Simulation summary

PbSiO4 [I-4, #82] | HSE | ΔHf: -1.71 eV/atom